## intermediate in the aqueous cleavage of the Ge-O bond of GeH2(GeH3)-OH (a cluster model of germanium) by acid hydrolysis with H3O⁺, 3 further explicit waters, etchant at 1 mol/L, associative path; at this point: adduct
ωB97M-V/SMD//B3LYP-D4 results
Ge-O Wiberg bond order (bond to the leaving group): 0.46
intrinsic atomic orbital charge on the central Ge: 0.65 e
intrinsic atomic orbital charge on the leaving O: -0.70 e

## second transition state for Ge–O bond cleavage in Ge(OGeH3)(OH)2-OGeH3 (GeO2 cluster model) by H3PO4 in aqueous solution, 3 further explicit waters, etchant at 1 mol/L, associative path; at this point: Ge-O breaks
ωB97M-V/SMD//B3LYP-D4 results
Ge-O Wiberg bond order (bond to the leaving group): 0.12
intrinsic atomic orbital charge on the central Ge: 1.76 e
intrinsic atomic orbital charge on the leaving O: -0.84 e

## third transition state in the aqueous cleavage of the Ge-O bond of GeF3-OSi(OH)3 (a cluster model of a silicate of Ge) by H3PO4, 3 further explicit waters, etchant at 1 mol/L, associative path; at this point: Ge-O forms
ωB97M-V/SMD//B3LYP-D4 results
Ge-O Wiberg bond order (bond to the leaving group): 0.68
intrinsic atomic orbital charge on the central Ge: 1.88 e
intrinsic atomic orbital charge on the leaving O: -0.98 e
Ge-O Wiberg bond order (forming bond): 0.04

## first intermediate in the aqueous cleavage of the Ge-O bond of Ge(OH)F2-OSiH3 (a cluster model of SiGe's oxide) by water, 3 further explicit waters, in pure water, associative path; at this point: adduct
ωB97M-V/SMD//B3LYP-D4 results
Ge-O Wiberg bond order (bond to the leaving group): 0.71
intrinsic atomic orbital charge on the central Ge: 1.83 e
intrinsic atomic orbital charge on the leaving O: -0.99 e

## third intermediate along the aqueous HF2⁻ etching pathway of GeO2, modeled as Ge-O bond cleavage in the Ge(OH)F2-OGe(OH)3 cluster, 3 further explicit waters, etchant at 1 mol/L, associative path; at this point: adduct
ωB97M-V/SMD//B3LYP-D4 results
Ge-O Wiberg bond order (bond to the leaving group): 0.69
intrinsic atomic orbital charge on the leaving O: -0.92 e

## third intermediate in the aqueous cleavage of the Ge-O bond of Ge(OH)3-OSiH3 (a cluster model of SiGe's oxide) by oxalic acid, 3 further explicit waters, etchant at 1 mol/L, associative path; at this point: adduct
ωB97M-V/SMD//B3LYP-D4 results
Ge-O Wiberg bond order (bond to the leaving group): 0.65
intrinsic atomic orbital charge on the central Ge: 1.71 e
intrinsic atomic orbital charge on the leaving O: -0.99 e

## third intermediate in the aqueous cleavage of the Ge-O bond of GeF3-OSi(OH)3 (a cluster model of a silicate of Ge) by OH⁻, 3 further explicit waters, etchant at 1 mol/L, associative path; at this point: adduct
ωB97M-V/SMD//B3LYP-D4 results
Ge-O Wiberg bond order (bond to the leaving group): 0.60
intrinsic atomic orbital charge on the central Ge: 1.80 e
intrinsic atomic orbital charge on the leaving O: -1.01 e

## second intermediate in the aqueous cleavage of the Ge-O bond of Ge(OH)3-OH by HF, 3 further explicit waters, etchant at 1 mol/L, associative path; at this point: adduct
ωB97M-V/SMD//B3LYP-D4 results
Ge-O Wiberg bond order (bond to the leaving group): 0.43
intrinsic atomic orbital charge on the leaving O: -0.71 e

## third intermediate in the aqueous cleavage of the Ge-O bond of Ge(OH)F2-OSiH3 (a cluster model of SiGe's oxide) by H2O2 (keeping its O-O bond), 3 further explicit waters, etchant at 1 mol/L, associative path; at this point: adduct
ωB97M-V/SMD//B3LYP-D4 results
Ge-O Wiberg bond order (bond to the leaving group): 0.60
intrinsic atomic orbital charge on the central Ge: 1.77 e
intrinsic atomic orbital charge on the leaving O: -0.99 e

## fourth transition state in the aqueous cleavage of the Ge-O bond of Ge(OH)3-OH by water, 3 further explicit waters, in pure water, associative path; at this point: Ge-O breaks
ωB97M-V/SMD//B3LYP-D4 results
Ge-O Wiberg bond order (bond to the leaving group): 0.17
intrinsic atomic orbital charge on the central Ge: 1.76 e
intrinsic atomic orbital charge on the leaving O: -0.76 e

## intermediate in the aqueous cleavage of the Ge-O bond of Ge(GeH3)3-OGeH3 (a cluster model of germanium's native oxide) by HF2⁻, 3 further explicit waters, etchant at 1 mol/L, associative path; at this point: adduct
ωB97M-V/SMD//B3LYP-D4 results
Ge-O Wiberg bond order (bond to the leaving group): 0.53
intrinsic atomic orbital charge on the central Ge: 0.43 e
intrinsic atomic orbital charge on the leaving O: -0.86 e
Ge-F Wiberg bond order (new bond): 0.16

## the first intermediate in the aqueous cleavage of the Ge-O bond of Ge(GeH3)(OH)2-OGeH3 (a cluster model of germanium's native oxide) by H2O2 (keeping its O-O bond), 3 further explicit waters, etchant at 1 mol/L, associative path; at this point: adduct
ωB97M-V/SMD//B3LYP-D4 results
Ge-O Wiberg bond order (bond to the leaving group): 0.68
intrinsic atomic orbital charge on the central Ge: 1.32 e
intrinsic atomic orbital charge on the leaving O: -0.91 e

## second transition state in the aqueous cleavage of the Ge-O bond of Ge(OH)3-OSiH3 (a cluster model of SiGe's oxide) by acid hydrolysis with H3O⁺, 1 further explicit water, etchant at 1 mol/L, associative path; at this point: H transfer
ωB97M-V/SMD//B3LYP-D4 results
Ge-O Wiberg bond order (bond to the leaving group): 0.51
intrinsic atomic orbital charge on the central Ge: 1.76 e
intrinsic atomic orbital charge on the leaving O: -0.89 e